Simulation summary

Compound, Space group, Case, measured, Method, Result
SnMoO5, P2_1, -, -, r2SCAN+rVV10, E_form -2.0 eV atom⁻¹
Ca3RuInP4, P21/m, -, -, r²SCAN, magnetic moment per atom 0.0 μB per atom
Pt2MoO7, P2_1/c, (001) surface plane, -, PBEsol, E_surf 0.8 J/m2
Fe2O3, Cmc2_1, (010) surface plane, "Fe2O3 (haematite, R-3c): mean surface energy 1.357 J/m² (surface free energy in vacuo)", r2SCAN+U, E_surf 1.0 J/m2
Ti7Mn8In, Pm-3m, -, -, r²SCAN, mass density 6.12 g/cm³; cohesive energy (E_coh) 3.93 eV atom⁻¹; density of states at the Fermi energy 1.27 per eV per atom
InTaN, P3m1, -, -, r²SCAN, atomic volume 16 Å^3/atom
HgIn2Te4, R-3m, start: HSE06, -, G0W0@HSE06 with spin-orbit coupling, "G0W0 class margin 0.20 eV; E_inv (G0W0, negative for inverted bands) -0.20 eV; persistent inversion energy in the single-shot GW approximation -0.20 eV"
Cs2InBi, I41cd, -, -, r2SCAN+rVV10, mass density 5.28 g/cm³; energy relative to the most stable decomposition products 81 meV per atom; cohesive energy (E_coh) 2.12 eV atom⁻¹
hexagonal YGaO3, P6_3cm, -, -, r²SCAN, mass density 5.58 g/cm³; cohesive energy (E_coh) 6.09 eV atom⁻¹
ordered Sn0.75Ge0.25Te, R3m, -, -, r2SCAN+rVV10, magnetic moment per atom 0.0 μB per atom
Mg2PtAu, Fm-3m, -, -, r²SCAN, magnetic moment per atom 0.0 μB per atom
ScZn2Ga, Cmc2_1, spin-paired calculation, -, r²SCAN, mass density 6.21 g/cm³; cohesive energy (E_coh) 2.88 eV atom⁻¹; density of states at the Fermi energy 0.347 per eV per atom
Ru2IrO7, C2/c, -, -, r2SCAN+rVV10, atomic volume 10 Å^3/atom
ScCoB4, Cmmm, -, -, r²SCAN, magnetic moment per atom 0.0 μB per atom
RhGeAs, Pmn2_1, spin-paired calculation, -, r²SCAN, mass density 8.20 g/cm³; cohesive energy (E_coh) 4.49 eV atom⁻¹; density of states at the Fermi energy 0.225 per eV per atom
RbLiGa2Te4, P3_1, -, -, HSE06, atomic volume 34 Å^3/atom
SrMo2O4, P2_1/m, -, -, r²SCAN, magnetic moment per atom 0.0 μB per atom
BeF2, Ia-3d, -, -, r2SCAN0, magnetic moment per atom 0.0 μB per atom
Ti6CN3, P21/m, (10-2) surface, -, r²SCAN, E_surf 2.1 J/m2
aragonite CaCO3, Pnma, -, -, HSE06, calculated minimum vertical gap between the valence and conduction bands 6.80 eV
Co2Pd5GaS2, I4/mmm, "double counting: fixed, bands: pbesol, kelvin: 600", -, PBEsol+DMFT at 600 K with a fixed double counting, "percentage of magnetic-ion-derived states at the poorer edge of the DMFT gap E_g, reported as 0 if E_g is zero or set by a wide band 0.00 %"
HfCo3, R-3m, -, -, "r2SCAN with spin-orbit coupling, self-consistent", "magnetic anisotropy constant K (r²SCAN, self-consistent) 1.60 MJ/m³; self-consistent r2SCAN magnetic anisotropy energy per magnetic atom 0.174 meV"
Ti2Mn3Al, P6_3/mmc, (0001) surface plane, -, r²SCAN, workfunction 3.8 eV
Ni2Al2O5, P-1, -, -, r2SCAN+U, E_form -2.4 eV atom⁻¹